First-principles data

At the r2SCAN+rVV10 level, Sc2IrGa8 (space group P4/mmm) shows an energy of formation of -0.55 eV/atom.
At the DFT (r2SCAN) level, LaPt2B (space group P6222) shows an energy of formation of -1.00 eV/atom.
At the r2SCAN+rVV10 level, AgMg3Se4 (space group Pm-3m) shows an energy of formation of -1.12 eV/atom.
At the DFT (r2SCAN) level, CaNiGa2 (space group Cmcm) shows an energy of formation of -0.53 eV/atom.
At the DFT (r2SCAN) level, HfZr3C2 (space group R-3m) shows an energy of formation of -0.75 eV/atom.
At the DFT (r2SCAN) level, ScGaO3 (space group C2/m) shows an energy of formation of -2.97 eV/atom.
At the r2SCAN+rVV10 level, BiTa7O19 (space group P-6c2) shows an energy of formation of -3.00 eV/atom.
Experimentally, ZnSiO3 (phase not stated) has a formation enthalpy of -1260 kJ/mol, or -2.612 eV/atom (298 K). At the hybrid DFT (HSE06) level, ZnSiO3 (space group Cmme) shows an energy of formation of -2.37 eV/atom.
At the DFT (r2SCAN) level, ThCo2Sn2 (space group P4/nmm) shows an energy of formation of -0.26 eV/atom.
At the r2SCAN+rVV10 level, Mg2Ga2TeS4 (space group P-3m1) shows an energy of formation of -1.01 eV/atom.
At the r2SCANh level, dolomite-type MgSn(BO3)2 shows an energy of formation of -2.53 eV/atom.
According to r2SCAN+rVV10, Hf7ZrO16 (space group I-4m2) has an energy of formation of -3.82 eV/atom.
According to DFT (r2SCAN), monoclinic Nb6C5 (space group C2/m) has an energy of formation of -0.70 eV/atom.
In the lab, GaCl2 (Pnna) shows a formation enthalpy of -168.2 kcal/mol for Ga2Cl4. According to r2SCANh, GaCl2 (space group Pnna) has an energy of formation of -1.20 eV/atom.
According to r2SCAN+U, Sr3Fe3TaSi2O14 (space group P321) has an energy of formation of -2.83 eV/atom.
According to hybrid DFT (HSE06), YCu2ScTe4 (space group P2/m) has an energy of formation of -1.05 eV/atom.